Measurements on SnO (P4/nmm) find an ionisation energy of 4.65 eV (film, p-type, measured in air, photoelectron spectroscopy in air). When an isolated sheet of α-SnO (N = 3 layers) is calculated with DFT (LDA), the ionization potential (IP) is 4.43 eV. We ran EAM (force field) on AgAu2PtPd2 in Amm2, #38 and found that its bulk elastic modulus is 171 GPa. When Hf3Ru3BiAsP in P-6 is calculated with SCAN (remark: doubtful: it includes the strain energy of another functional's geometry), the heat of formation is -0.72 eV per atom. When Mg2SnSiN4 in Pc is calculated with HSE06@PBE, the computed electronic band gap is 3.59 eV. We ran DFT-PBEsol on AlBNAs(010) surface in Cm, #8 (6.6 Å slab) and found that its average nearest-neighbor distance is 1.665 angstrom, its slab thickness between the outermost nuclei is 6.672 angstrom and its shortest nearest-neighbor distance is 1.354 angstrom. When the point defect Cd_Al (site 1 of 2) in AlGa2Sb3 in P3m1, #156 (1-in-6 replacement) is calculated with DFT-PBE, the a-axis length is 4.386 angstrom, the unit cell dimension c is 21.80 angstrom, the avg. dopant–NN distance (4 neighbors) is 2.802 angstrom and the ΔV_atom/V_atom is 0.704 %. When In2AuNi2(11-20) surface in P3m1, #156 (6.4 Å slab) is calculated with DFT-PBE, the computed electronic band gap is 0.00 eV. We ran DFT-r2SCAN on a (001) film of CrB (about 9 Å thick, with Mo for the outermost Cr) and found that its mean density of states in a window of roughly ±0.2 eV centred on EF is 0.686 states/eV per atom.